Relaxed structures from a DFT study of these cases:
- an O vacancy with added 2 H near the interface of amorphous Al2O3 on amorphous SiO2
- an O vacancy near the interface of amorphous Al2O3 on amorphous SiO2

They can include metastable forms and reference structures, such as a clean host or a free molecule. Learned potentials proposed many of the starting structures, and made any amorphous part.

A periodic cell (Al52H2O147Si35, charge +2), relaxed in r2SCAN:
236
Lattice="11 0 0 0 11 0 0 0 24.3453" pbc="T T T"
Al 2.387 8.395 0.002
Al 5.364 1.011 0.104
Al 2.503 2.905 0.113
O 2.881 6.335 0.162
Si 7.14 7.413 0.215
O 4.19 8.708 0.327
O 1.047 1.959 0.367
Si 8.933 5.166 0.424
O 4.066 2.147 0.499
Al 6.029 4.799 0.557
O 2.36 10.29 0.579
Al 0.862 0.223 0.742
Al 10.534 2.829 0.856
O 6.081 6.538 1.145
O 9.474 1.551 1.211
O 7.685 4.363 1.163
Al 9.874 7.762 1.181
O 8.113 8.31 1.212
Al 3.837 10.032 1.552
O 5.163 0.186 1.709
O 2.636 3.712 1.748
O 9.578 6.048 1.675
O 1.854 7.978 1.652
Al 2.395 6.306 1.892
O 5.454 4.093 2.05
Al 4.176 2.949 2.156
O 10.932 3.587 2.415
O 0.627 10.874 2.502
Al 8.524 1.285 2.585
O 10.531 8.534 2.558
Al 7.452 9.099 2.781
Al 1.28 9.198 2.811
O 7.526 10.844 2.784
Al 5.453 6.777 2.863
Al 7.143 4.113 2.99
Al 10.321 5.161 3.046
O 1.254 5.562 3.038
O 5.86 8.449 2.955
O 7.096 2.277 3.11
O 3.712 6.45 3.12
O 3.08 9.864 3.132
Al 5.941 0.857 3.23
Al 1.539 3.691 3.186
O 4.407 1.964 3.604
O 8.757 4.392 3.756
Al 0.316 0.862 3.915
O 6.353 5.606 3.902
O 9.613 1.388 4.002
O 1.613 2.023 3.952
O 8.434 8.414 4.07
Al 10.229 8.013 4.274
O 2.821 4.049 4.403
O 10.197 6.28 4.404
O 0.996 8.582 4.463
Al 3.865 10.289 4.629
O 5.556 10.783 4.629
Al 2.994 5.762 4.665
Al 3.166 2.333 4.966
Al 9.412 2.414 5.432
Al 9.131 5.205 5.411
O 10.812 3.467 5.486
O 0.262 10.902 5.468
O 3.021 0.536 5.587
O 3.558 8.83 5.605
Al 6.178 5.944 5.706
Al 7.812 8.2 5.716
O 4.354 5.729 5.771
Al 1.88 8.361 5.915
O 7.956 6.412 5.967
O 1.958 6.61 6.06
O 6.061 7.743 6.12
O 7.983 9.992 6.132
Al 6.506 10.991 6.147
O 8.39 3.664 6.175
O 9.95 8.425 6.173
O 6.547 1.649 6.408
Al 9.706 10.428 6.436
Al 1.623 0.167 6.57
O 9.517 1.231 6.75
O 3.488 2.973 6.693
O 10.209 5.576 6.905
Al 4.718 8.55 6.877
O 6.05 4.579 6.978
Al 7.009 3.124 7.067
Al 10.905 4.003 7.124
Al 4.3 4.564 7.189
O 1.705 9.525 7.348
O 5.609 10.015 7.258
Al 10.078 7.199 7.498
O 1.284 1.434 7.739
O 1.505 4.27 7.738
Al 1.89 5.976 7.738
O 10.114 10.457 8.218
Al 10.523 1.274 8.325
Al 2.488 2.823 8.252
O 3.565 5.901 8.291
O 10.114 3.059 8.448
O 0.623 7.064 8.452
O 4.017 8.761 8.547
O 8.923 8.019 8.617
O 7.192 3.029 8.895
O 8.415 5.434 8.904
O 4.171 3.632 9
Al 2.438 9.383 9.003
Al 5.728 9.609 8.98
Al 8.767 3.832 9.264
Al 8.971 9.662 9.291
Al 7.777 6.919 9.362
O 7.349 10.328 9.373
O 6.257 7.873 9.554
O 5.083 0.124 9.74
Al 5.752 3.574 9.819
O 1.934 2.712 9.975
O 2.458 10.818 10.037
Al 3.73 5.321 10.061
O 10.848 1.045 10.233
O 1.836 5.443 10.207
Al 0.76 6.858 10.23
O 5.608 5.233 10.365
O 1.93 8.231 10.366
Al 6.699 0.649 10.503
Al 1.614 1.22 10.859
O 8.32 1.253 10.882
H 10.174 3.03 10.923
O 9.655 3.857 10.9
O 9.538 9.866 10.922
O 4.052 6.85 11.128
Al 5.881 6.897 11.075
Al 4.055 10.808 11.138
Si 9.654 0.424 11.249
O 5.953 2.463 11.195
O 7.736 6.734 11.153
O 10.338 7.082 11.156
Al 1.637 3.951 11.311
Si 2.964 7.952 11.642
O 3.366 4.116 11.768
O 3.838 9.246 11.946
O 5.868 10.925 11.957
O 3.101 0.92 12.134
Si 9.09 6.757 12.109
O 0.94 2.395 12.217
O 7.606 4.091 12.446
Si 9.183 4.446 12.491
O 0.839 4.984 12.529
Si 6.438 3.027 12.69
O 6.046 7.953 12.703
H 5.252 8.551 12.693
O 10.103 0.747 12.769
O 2.054 7.345 12.805
O 8.647 7.841 13.251
Si 10.802 2.084 13.385
O 5.319 3.924 13.44
Si 3.705 3.992 13.373
Si 6.191 0.26 13.511
O 9.837 3.375 13.485
O 6.888 1.729 13.559
Si 1.578 5.962 13.569
Si 3.301 1.029 13.777
Si 7.255 8.42 13.851
O 7.127 10.035 14.009
O 3.191 2.615 14.073
O 2.955 5.233 14.107
O 4.733 0.386 14.205
O 2.17 0.164 14.513
O 0.507 6.408 14.667
O 0.221 1.773 14.888
O 6.95 7.75 15.251
Si 1.086 0.626 15.644
O 0.205 10.395 16.14
Si 10.91 6.535 16.168
O 9.706 5.468 16.384
O 10.308 8.019 16.406
O 1.865 1.286 16.858
Si 6.81 7.872 16.881
O 1.119 6.247 17.173
O 5.339 7.317 17.203
Si 10.656 9.353 17.26
O 7.055 9.451 17.27
O 8.129 1.204 17.591
O 1.694 3.73 17.648
O 7.749 6.751 17.551
Si 8.79 5.532 17.742
O 8.15 4.03 17.939
O 3.158 8.344 17.9
O 9.404 9.979 18.036
Si 7.934 10.614 18.076
Si 1.867 2.221 18.163
Si 1.836 5.238 18.202
O 3.387 5.702 18.216
Si 4.167 7.128 18.273
O 0.685 8.99 18.429
Si 7.977 2.535 18.59
O 3.292 2.022 18.902
O 9.737 6.083 18.936
Si 2.177 9.01 18.996
O 0.731 1.716 19.223
O 6.491 2.29 19.22
O 2.599 10.523 19.265
O 7.256 10.774 19.544
O 1.094 5.265 19.646
O 9.031 2.446 19.84
O 4.696 7.27 19.811
Si 3.312 0.785 19.956
Si 6.31 0.961 20.156
Si 10.657 5.759 20.238
O 4.815 0.393 20.251
O 2.319 8.11 20.333
Si 0.778 1.392 20.834
O 9.721 4.72 21.034
Si 3.656 7.521 21.041
O 2.362 1.215 21.221
Si 9.568 3.153 21.216
O 10.953 0.099 21.314
O 10.975 6.87 21.328
O 0.053 2.616 21.592
O 6.626 1.362 21.657
O 3.38 6.189 21.894
O 4.296 8.633 22.024
O 9.874 8.968 22.154
O 8.55 2.878 22.437
Si 10.997 7.87 22.582
Si 10.078 10.508 22.562
O 8.665 0.258 22.75
Si 7.711 1.55 22.821
O 1.503 8.372 22.89
O 2.502 4.058 23.218
Si 3.444 5.352 23.272
Si 5.061 9.15 23.317
O 5.137 10.722 23.352
O 6.473 8.36 23.478
O 4.973 4.898 23.585
O 8.027 6.222 23.876
O 10.507 7.301 24.02
O 10.797 10.488 23.996
O 6.877 1.78 24.185
O 10.037 4.186 24.225

A periodic cell (Al52H2O147Si35, charge +2), relaxed in r2SCAN:
236
Lattice="11 0 0 0 11 0 0 0 24.3453" pbc="T T T"
Al 2.376 8.385 0.029
Al 5.384 0.995 0.118
Al 2.496 2.872 0.127
O 2.885 6.312 0.195
Si 7.123 7.37 0.257
O 1.034 1.934 0.39
O 4.177 8.704 0.356
O 4.068 2.118 0.503
Si 8.913 5.121 0.465
Al 6.013 4.761 0.58
O 2.338 10.281 0.598
Al 0.831 0.202 0.775
Al 10.518 2.785 0.9
O 7.664 4.322 1.195
O 6.064 6.494 1.183
Al 9.855 7.72 1.214
O 9.489 1.48 1.26
O 8.097 8.267 1.251
Al 3.812 10.034 1.567
O 5.162 0.164 1.723
O 9.57 6.006 1.71
O 1.83 7.952 1.669
O 2.62 3.64 1.778
Al 2.376 6.286 1.923
O 5.425 4.068 2.073
Al 4.17 2.9 2.171
O 10.898 3.527 2.468
O 0.599 10.832 2.536
Al 8.51 1.23 2.62
O 10.514 8.467 2.606
Al 7.444 9.03 2.833
Al 1.252 9.153 2.847
O 7.528 10.777 2.843
Al 5.441 6.701 2.913
Al 7.127 4.06 3.017
O 1.21 5.516 3.014
O 5.864 8.363 3.019
O 7.07 2.228 3.057
Al 10.291 5.11 3.098
O 3.048 9.815 3.138
Al 1.519 3.656 3.199
O 3.689 6.4 3.171
Al 5.927 0.817 3.263
O 4.382 1.923 3.628
O 8.726 4.358 3.784
Al 0.266 0.819 3.951
O 1.544 2.002 4.035
O 6.321 5.519 3.96
O 9.572 1.353 4.061
O 8.426 8.277 4.093
Al 10.226 7.909 4.314
O 2.786 4.003 4.431
O 10.226 6.173 4.528
O 0.983 8.514 4.497
Al 3.836 10.199 4.637
O 5.515 10.653 4.57
Al 3.019 5.697 4.723
Al 3.14 2.283 4.986
Al 9.301 2.313 5.527
Al 9.148 5.046 5.5
O 0.229 10.826 5.484
O 3.012 0.472 5.578
O 10.625 3.503 5.62
O 3.554 8.73 5.609
Al 7.79 8.068 5.732
O 4.378 5.591 5.828
Al 6.185 5.82 5.776
Al 1.877 8.288 5.943
O 6.697 1.548 5.977
O 7.947 6.286 6.021
Al 6.52 10.871 6.035
O 1.954 6.532 6.069
O 7.976 9.861 6.123
O 8.266 3.578 6.214
O 6.052 7.623 6.184
O 9.936 8.343 6.206
Al 9.687 10.316 6.473
Al 1.61 0.116 6.552
O 3.481 2.906 6.724
O 9.506 1.112 6.819
Al 4.715 8.48 6.89
Al 6.902 2.885 7.013
O 6.035 4.461 7.185
O 10.03 5.483 7.191
O 5.584 9.978 7.178
Al 10.797 3.926 7.298
Al 4.256 4.513 7.287
O 1.734 9.493 7.346
Al 10.068 7.172 7.533
O 1.264 1.367 7.73
O 1.456 4.222 7.752
Al 1.853 5.93 7.763
Al 2.463 2.775 8.255
O 3.511 5.932 8.312
O 10.071 10.271 8.264
Al 10.528 1.133 8.363
O 0.637 7.116 8.406
O 10.092 2.902 8.571
O 4.063 8.743 8.568
O 6.731 2.372 8.692
O 8.848 7.736 8.732
Al 5.747 9.649 8.922
O 4.152 3.712 9.024
Al 2.496 9.427 8.986
O 7.341 10.445 9.188
Al 8.837 9.534 9.316
O 7.876 4.71 9.381
Al 7.68 6.533 9.418
Al 5.996 3.817 9.517
O 5.034 0.18 9.552
O 6.352 7.88 9.57
O 1.883 2.699 9.949
Al 9.022 3.408 9.874
Al 6.648 1.033 9.994
O 2.505 10.856 10.008
Al 3.686 5.286 10.091
O 10.94 0.881 10.232
O 1.729 5.504 10.201
Al 0.75 6.971 10.177
O 5.575 5.384 10.3
O 1.936 8.309 10.355
O 8.492 1.669 10.487
Al 1.649 1.219 10.875
O 6.026 2.715 11.003
O 10.266 4.121 10.991
O 9.211 10.045 10.95
Al 4.146 10.919 11.042
Si 9.591 0.581 11.141
Al 5.815 7.02 11.063
O 10.337 7.291 11.11
Al 1.389 3.954 11.174
O 7.75 6.62 11.242
O 4.006 6.894 11.174
Si 2.974 8.059 11.627
O 5.958 0.18 11.708
O 3.196 4.201 11.691
H 7.539 4.997 11.795
O 3.897 9.34 11.879
O 3.153 0.995 12.066
Si 9.148 6.889 12.127
O 7.799 4.165 12.241
O 0.96 2.375 12.265
Si 6.485 3.205 12.49
Si 10.058 4.76 12.526
O 0.768 5.106 12.618
O 6.057 8.092 12.635
H 5.258 8.698 12.606
O 9.839 0.968 12.681
O 2.039 7.478 12.805
Si 3.727 4.094 13.23
O 5.356 4.153 13.188
O 8.651 7.984 13.218
Si 6.27 0.44 13.275
O 6.933 1.928 13.381
Si 10.746 2.131 13.368
O 9.965 3.539 13.581
Si 1.64 6.119 13.616
Si 3.387 1.132 13.697
Si 7.254 8.59 13.781
O 7.176 10.207 13.826
O 4.837 0.489 14.036
O 3.328 2.723 13.997
O 2.993 5.324 14.029
O 2.287 0.279 14.489
O 0.559 6.51 14.709
O 0.139 1.635 14.828
O 6.905 7.947 15.188
Si 1.147 0.636 15.603
O 0.406 10.325 16.129
Si 10.936 6.596 16.213
O 9.761 5.497 16.392
O 10.301 8.061 16.442
O 1.835 1.392 16.812
Si 6.825 7.969 16.832
O 1.161 6.319 17.192
O 5.366 7.412 17.218
Si 10.714 9.397 17.267
O 7.11 9.528 17.252
O 7.776 6.815 17.431
O 8.12 1.296 17.551
O 1.717 3.795 17.663
Si 8.794 5.594 17.717
O 8.132 4.107 17.927
O 3.17 8.393 17.934
O 9.472 10.129 17.96
Si 7.976 10.706 18.038
Si 1.868 2.274 18.149
Si 1.865 5.298 18.222
O 3.418 5.755 18.224
Si 4.197 7.187 18.292
O 0.675 8.989 18.481
Si 7.968 2.607 18.571
O 3.299 2.038 18.862
O 9.715 6.154 18.93
Si 2.175 9.03 19.036
O 0.742 1.761 19.215
O 6.491 2.347 19.216
O 2.571 10.551 19.296
O 7.303 10.844 19.512
O 1.087 5.328 19.645
O 9.035 2.495 19.805
O 4.713 7.296 19.836
Si 3.32 0.82 19.938
Si 6.321 0.998 20.129
O 4.829 0.413 20.194
Si 10.641 5.808 20.23
O 2.33 8.116 20.361
Si 0.794 1.434 20.829
O 9.711 4.753 21.008
Si 3.663 7.516 21.068
O 2.386 1.286 21.204
Si 9.558 3.187 21.194
O 0.001 0.125 21.322
O 10.957 6.895 21.34
O 6.612 1.367 21.644
O 0.04 2.645 21.579
O 3.384 6.179 21.916
O 4.293 8.624 22.058
O 9.88 8.999 22.141
O 8.521 2.918 22.4
Si 10.977 7.886 22.601
Si 10.096 10.535 22.553
O 8.694 0.31 22.714
Si 7.706 1.576 22.795
O 1.491 8.356 22.92
O 2.495 4.043 23.246
Si 3.441 5.337 23.297
Si 5.064 9.13 23.351
O 5.168 10.7 23.371
O 6.46 8.315 23.516
O 4.97 4.876 23.599
O 8.013 6.18 23.916
O 10.463 7.315 24.03
O 10.789 10.487 23.996
O 6.883 1.785 24.17
O 10.013 4.136 24.264

A periodic cell (Al52H2O147Si35, charge +4), relaxed in HSE06:
236
Lattice="11 0 0 0 11 0 0 0 24.3453" pbc="T T T"
Al 5.407 1.056 0.019
Al 2.482 2.838 0.065
Si 7.021 7.439 0.235
O 3.915 8.938 0.177
O 0.928 2.03 0.261
O 3.127 6.103 0.29
O 4.098 2.16 0.442
Si 8.797 5.208 0.488
O 2.135 10.6 0.619
Al 5.968 4.841 0.69
Al 0.454 0.4 0.876
Al 10.524 2.934 0.866
Al 9.837 7.891 1.025
O 5.984 6.595 1.206
O 8.059 8.332 1.171
O 9.73 1.445 1.293
O 7.627 4.463 1.395
O 1.822 8.136 1.504
Al 3.67 10.227 1.464
O 5.116 0.211 1.633
O 9.565 6.156 1.592
O 2.533 3.445 1.788
Al 2.538 6.541 1.815
Al 4.136 2.866 2.123
O 5.338 4.109 2.167
O 10.85 3.738 2.444
Al 8.515 1.233 2.511
O 10.51 8.482 2.503
O 0.508 10.918 2.62
O 7.518 10.807 2.683
Al 10.666 5.47 2.751
Al 7.461 9.079 2.767
Al 1.209 9.261 2.784
O 7.039 2.21 2.891
O 1.4 5.644 2.853
Al 5.466 6.884 2.923
O 5.854 8.54 3.007
Al 5.949 0.806 3.107
Al 6.952 4.048 3.14
O 3.03 9.957 3.085
Al 1.52 3.695 3.2
O 3.732 6.601 3.17
O 4.346 1.925 3.609
O 6.376 5.722 3.929
Al 0.185 0.931 4.015
O 9.454 1.331 4.022
O 1.488 2.098 4.105
O 8.423 8.395 4.06
O 10.06 6.177 4.196
Al 10.191 7.969 4.242
O 2.802 4.087 4.435
O 0.958 8.568 4.414
O 8.116 3.917 4.504
Al 3.885 10.385 4.542
O 5.589 10.89 4.617
Al 3.115 5.792 4.651
Al 3.133 2.354 4.972
O 10.431 3.517 5.306
Al 8.957 2.425 5.369
Al 9.25 5.087 5.37
O 3.634 8.907 5.529
O 0.264 10.848 5.463
O 3.035 0.57 5.588
Al 6.272 5.98 5.731
O 4.427 5.8 5.809
O 1.955 6.598 5.828
Al 7.958 8.226 5.767
Al 1.96 8.336 5.795
Al 6.638 0.135 6.038
O 7.085 1.829 6.131
O 8.127 6.378 6.088
O 9.855 8.342 6.148
O 8.029 10.061 6.079
O 6.204 7.787 6.187
Al 9.736 10.438 6.381
Al 1.647 0.066 6.516
O 9.595 1.271 6.693
O 10.551 5.582 6.715
O 3.536 2.993 6.838
Al 4.855 8.726 6.767
O 8.704 3.843 6.994
Al 10.654 3.776 7.006
O 6.055 4.601 6.986
Al 7.084 3.229 7.166
Al 4.251 4.676 7.241
O 5.71 10.237 7.221
Al 1.36 5.857 7.345
O 1.739 9.431 7.272
O 1.318 4.084 7.517
Al 9.717 6.939 7.532
O 1.274 1.258 7.732
Al 2.246 2.729 8.105
O 3.063 5.878 8.105
O 10.033 10.438 8.197
Al 10.507 1.209 8.27
O 0.395 7.037 8.418
O 4.121 8.86 8.412
O 8.596 8.125 8.461
O 10.308 2.93 8.579
O 8.889 5.744 8.799
Al 2.497 9.28 8.899
O 7.235 3.155 8.983
Al 8.924 3.977 8.998
Al 5.715 9.806 8.951
Al 8.73 9.732 9.087
O 4.428 4.172 9.19
Al 7.699 6.871 9.413
O 7.349 10.752 9.41
O 6.256 8.203 9.658
O 4.997 0.214 9.794
Al 3.357 5.454 9.79
O 2.017 2.611 9.905
Al 5.988 3.982 9.938
O 2.445 10.653 10.028
Al 0.677 6.866 10.121
O 10.838 0.779 10.242
O 6.479 5.658 10.227
O 2.081 8.031 10.21
O 1.62 5.356 10.323
Al 6.515 0.88 10.579
O 9.412 3.908 10.713
Al 1.647 1.094 10.786
O 9.246 9.759 10.942
O 4.162 6.655 10.974
Al 5.987 7.179 11.094
O 8.004 7.344 11.123
O 5.903 2.608 11.21
Al 4.005 10.684 11.15
Si 9.718 0.322 11.322
O 8.437 1.439 11.328
Al 1.552 3.796 11.28
O 10.592 7.508 11.308
Si 3.057 7.766 11.518
Si 9.223 8.171 11.731
O 3.927 9.056 11.844
Si 8.81 3.098 11.898
O 3.161 4.029 11.925
O 5.839 10.99 12.002
O 3.033 0.759 12.149
O 0.969 2.236 12.167
O 7.566 3.896 12.527
O 0.719 4.881 12.681
O 2.176 7.146 12.7
O 10.346 0.35 12.792
Si 6.23 3.072 12.814
O 6.131 7.973 12.814
H 5.286 8.46 12.918
H 10.875 4.607 13.072
O 9.761 2.923 13.174
O 8.786 8.441 13.255
Si 10.898 1.798 13.354
Si 3.556 3.918 13.479
O 5.174 4.057 13.482
Si 6.027 0.259 13.598
O 6.581 1.773 13.699
Si 1.579 5.977 13.661
Si 3.185 0.898 13.798
Si 7.329 8.559 13.962
O 3.19 2.478 14.127
O 4.563 0.18 14.238
O 7.001 10.126 14.166
O 2.804 5.119 14.274
O 2.016 0.075 14.504
O 0.47 6.524 14.636
O 0.191 1.726 14.902
O 7.153 7.729 15.275
Si 1.021 0.562 15.713
Si 10.898 6.511 16.181
O 0.115 10.365 16.209
O 9.704 5.426 16.295
O 10.305 7.975 16.485
O 1.847 1.228 16.875
Si 6.88 7.802 16.911
O 1.154 6.131 17.078
O 5.379 7.293 17.139
O 7.136 9.367 17.314
Si 10.67 9.293 17.354
O 8.188 1.099 17.601
O 7.746 6.626 17.562
O 1.733 3.652 17.688
Si 8.81 5.421 17.676
O 8.197 3.917 17.848
O 3.243 8.329 17.91
O 3.428 5.668 18.128
Si 7.985 10.533 18.14
Si 1.898 2.145 18.203
Si 1.887 5.185 18.165
Si 4.227 7.08 18.242
O 9.45 9.887 18.189
O 0.772 8.923 18.436
Si 8.03 2.454 18.563
O 9.8 5.968 18.827
O 3.338 1.918 18.883
Si 2.253 8.933 19.033
O 6.551 2.228 19.204
O 0.793 1.613 19.28
O 2.631 10.436 19.389
O 1.157 5.278 19.606
O 7.291 10.718 19.586
O 9.097 2.422 19.797
O 4.771 7.159 19.777
Si 3.363 0.731 19.99
Si 6.354 0.921 20.162
Si 10.696 5.735 20.158
O 4.868 0.355 20.264
O 2.391 7.953 20.306
Si 0.862 1.373 20.909
O 9.786 4.711 20.988
Si 3.754 7.439 21.024
Si 9.62 3.146 21.164
O 10.931 6.923 21.183
O 2.453 1.232 21.257
O 0.114 0.098 21.547
O 0.098 2.621 21.568
O 6.681 1.332 21.658
O 4.328 8.675 21.896
O 3.539 6.172 21.977
O 9.808 8.995 22.087
O 8.587 2.891 22.372
Si 10.924 7.87 22.465
Si 10.094 10.467 22.639
O 8.757 0.319 22.827
Si 7.764 1.578 22.798
O 1.408 8.439 22.788
O 2.59 4.005 23.19
Si 4.949 9.226 23.244
Si 3.584 5.26 23.314
O 5.114 10.792 23.265
O 5.113 4.762 23.589
O 6.311 8.395 23.554
O 7.865 6.202 23.924
O 10.427 7.285 23.893
O 6.964 1.771 24.191
Al 2.083 8.932 24.249
O 10.692 10.253 24.155
O 9.838 4.184 24.264

A periodic cell (Al52H2O147Si35, charge +2), relaxed in HSE06:
236
Lattice="11 0 0 0 11 0 0 0 24.3453" pbc="T T T"
Al 2.385 8.388 0.017
Al 5.381 1.01 0.089
Al 2.523 2.906 0.127
O 2.898 6.337 0.178
Si 7.131 7.397 0.235
O 4.181 8.726 0.323
O 1.067 1.958 0.363
Si 8.914 5.142 0.411
O 4.101 2.165 0.491
Al 6.025 4.799 0.582
O 2.332 10.274 0.59
Al 0.84 0.224 0.727
Al 10.543 2.804 0.841
O 9.492 1.516 1.181
O 7.676 4.342 1.169
O 6.081 6.526 1.175
Al 9.857 7.743 1.182
O 8.1 8.281 1.234
Al 3.813 10.043 1.552
O 5.134 0.205 1.706
O 9.564 6.021 1.651
O 1.879 7.976 1.68
O 2.662 3.679 1.776
Al 2.408 6.302 1.903
O 5.461 4.096 2.087
Al 4.199 2.926 2.164
O 10.936 3.53 2.415
Al 8.511 1.234 2.527
O 10.52 8.531 2.542
O 0.605 10.884 2.487
O 7.49 10.816 2.746
Al 7.424 9.072 2.8
Al 1.259 9.215 2.802
Al 5.466 6.76 2.894
Al 7.144 4.086 2.988
Al 10.358 5.133 2.978
O 1.237 5.513 2.964
O 5.828 8.439 2.966
O 7.102 2.25 3.081
O 3.726 6.402 3.142
O 3.068 9.909 3.14
Al 5.94 0.847 3.215
Al 1.549 3.664 3.194
O 4.418 1.982 3.638
O 8.761 4.319 3.771
Al 0.306 0.885 3.902
O 1.663 1.986 3.917
O 6.399 5.609 3.945
O 9.57 1.312 3.957
O 8.399 8.385 4.074
O 10.164 6.279 4.288
Al 10.206 8.018 4.27
O 2.792 4.042 4.478
O 0.965 8.616 4.455
Al 3.862 10.331 4.631
Al 3.059 5.747 4.702
O 5.551 10.844 4.651
Al 3.157 2.33 4.993
Al 9.172 5.217 5.316
Al 9.35 2.346 5.363
O 10.845 3.249 5.405
O 0.24 10.89 5.438
O 3.01 0.556 5.633
O 3.58 8.84 5.568
Al 6.219 5.96 5.743
O 4.389 5.778 5.836
Al 7.913 8.236 5.787
O 1.912 6.588 5.888
Al 1.902 8.335 5.863
O 8.072 6.394 6.079
O 6.146 7.746 6.143
O 9.845 8.375 6.147
O 7.971 10.05 6.084
Al 6.53 0.078 6.154
O 8.575 3.711 6.29
O 6.686 1.743 6.425
Al 9.697 10.385 6.392
Al 1.584 0.097 6.549
O 9.49 1.2 6.719
O 10.457 5.527 6.689
Al 4.78 8.598 6.814
O 3.467 3.006 6.866
Al 10.674 3.809 7.031
O 6.07 4.598 6.978
Al 7.119 3.208 7.157
O 5.614 10.085 7.23
Al 4.272 4.639 7.292
O 1.687 9.46 7.309
Al 1.401 5.861 7.437
Al 9.678 6.882 7.548
O 1.167 1.323 7.726
O 1.259 4.131 7.7
Al 2.208 2.736 8.145
O 3.094 5.862 8.145
O 10.001 10.401 8.198
Al 10.408 1.203 8.319
O 0.343 6.979 8.447
O 8.544 8.048 8.372
O 4.037 8.764 8.442
O 10.061 2.979 8.511
O 8.809 5.656 8.734
Al 2.465 9.312 8.949
O 7.346 3.28 8.955
Al 5.666 9.686 8.972
Al 8.739 9.613 9.098
O 4.47 4.156 9.193
O 7.275 10.485 9.332
Al 8.942 4.021 9.376
Al 7.624 6.83 9.392
O 6.19 8.044 9.62
O 5.018 0.206 9.722
Al 3.387 5.422 9.843
O 2.001 2.641 9.928
Al 6.032 3.956 9.959
O 2.416 10.739 9.982
O 10.82 0.825 10.187
Al 0.695 6.864 10.163
O 2.044 8.05 10.234
O 1.63 5.357 10.331
O 6.507 5.611 10.304
Al 6.613 0.745 10.524
Al 1.582 1.131 10.796
O 9.396 9.671 10.874
O 8.297 1.123 10.973
O 9.528 4.165 10.992
O 4.137 6.641 10.974
O 8.132 7.348 10.995
Al 4.02 10.779 11.11
Si 9.636 0.323 11.222
O 6.036 2.641 11.2
Al 5.97 7.146 11.18
Al 1.557 3.832 11.328
O 10.664 7.419 11.423
Si 3.107 7.821 11.509
Si 9.279 8.15 11.732
O 3.944 9.133 11.657
O 3.196 4.04 11.923
O 5.756 0.035 11.952
O 2.973 0.8 12.133
O 0.849 2.33 12.137
Si 9.035 4.271 12.512
O 10.213 0.47 12.71
O 7.455 4.206 12.702
Si 6.372 3.032 12.794
O 0.884 4.995 12.764
H 10.955 5.294 12.802
O 2.303 7.276 12.785
O 6.207 7.747 12.786
H 9.483 5.55 13.098
O 8.776 8.43 13.225
Si 10.74 1.907 13.303
O 9.646 3.059 13.365
Si 6.067 0.257 13.531
Si 3.585 3.878 13.482
O 6.823 1.7 13.588
O 5.177 3.774 13.56
Si 1.769 6.069 13.724
Si 3.166 0.946 13.779
Si 7.22 8.443 13.825
O 2.983 2.515 14.12
O 6.918 10.034 14.079
O 4.615 0.404 14.214
O 2.981 5.168 14.28
O 2.075 0.038 14.519
O 0.658 6.59 14.727
O 0.162 1.68 14.815
O 7.181 7.74 15.26
Si 1.027 0.587 15.642
Si 10.983 6.58 16.217
O 0.141 10.411 16.23
O 9.813 5.467 16.358
O 10.324 8.021 16.492
O 1.834 1.327 16.788
Si 6.919 7.83 16.86
O 1.192 6.268 17.207
O 5.429 7.298 17.182
O 7.139 9.399 17.31
Si 10.67 9.346 17.352
O 8.193 1.147 17.601
O 1.717 3.747 17.645
O 7.81 6.68 17.557
Si 8.872 5.483 17.706
O 8.251 3.972 17.87
O 3.241 8.311 17.895
Si 1.875 2.225 18.114
Si 7.976 10.572 18.12
Si 1.905 5.24 18.218
O 3.462 5.68 18.206
O 9.447 9.937 18.19
Si 4.26 7.101 18.255
O 0.762 8.966 18.449
Si 8.039 2.502 18.557
O 3.304 2.012 18.835
O 9.812 6.012 18.915
Si 2.262 8.986 18.982
O 0.751 1.702 19.173
O 6.543 2.293 19.175
O 2.672 10.507 19.203
O 7.26 10.776 19.562
O 1.17 5.269 19.666
O 9.065 2.438 19.827
O 4.766 7.231 19.804
Si 3.336 0.788 19.898
Si 6.332 0.988 20.134
O 4.836 0.439 20.228
Si 10.713 5.734 20.236
O 2.402 8.108 20.331
Si 0.795 1.373 20.78
O 9.777 4.7 21.037
Si 3.728 7.498 21.03
O 2.376 1.194 21.158
Si 9.607 3.134 21.199
O 10.955 0.09 21.252
O 10.996 6.856 21.323
O 6.63 1.409 21.635
O 0.093 2.595 21.556
O 3.43 6.184 21.906
O 4.353 8.614 22.013
O 9.9 8.96 22.12
O 8.601 2.845 22.426
Si 10.088 10.504 22.504
Si 0.001 7.858 22.576
O 8.66 0.228 22.684
Si 7.73 1.533 22.789
O 1.504 8.343 22.91
O 2.51 4.069 23.244
Si 3.459 5.356 23.287
Si 5.069 9.149 23.32
O 5.14 10.72 23.349
O 6.474 8.358 23.512
O 4.979 4.889 23.612
O 7.993 6.195 23.882
O 10.812 10.523 23.93
O 10.473 7.308 24.01
O 6.91 1.74 24.167
O 10.023 4.164 24.232
